First-principles data

trigonal CdCu$_2$O$_4$Sn [P$\bar{3}$m1, No. 164], under an applied pressure of 5 GPa by PBEsol => density of states at the Fermi level 0.365 states/eV per atom, spin polarization around the Fermi energy -43.70 %, largest on-site spin moment 0.161 μ_B
orthorhombic CoCu$_5$Sn$_2$ [Pmm2, No. 25], under an applied pressure of 2.5 GPa by PBE => density of states at the Fermi level 0.539 states/eV per atom